rutile hafnium oxide was studied in HSE06, where its computed min. direct gap equals 5.65 eV, its theoretical density equals 9.26 g/cm^3 and its energy relative to competing phases equals 33 meV atom⁻¹. Experiment gives HfO2 (phase not stated) a smallest direct gap of 5.9 eV. Experiment gives HfO2 (tetragonal, P42/nmc) a density of 10010 kg/m³.
Ga2SiTe (space group I-42d) was studied in HSE06+D3, where its computed min. direct gap equals 1.52 eV, its computed Eg^SOC equals 1.22 eV, its theoretical density equals 4.92 g/cm^3 and its energy relative to competing phases equals 37 meV atom⁻¹.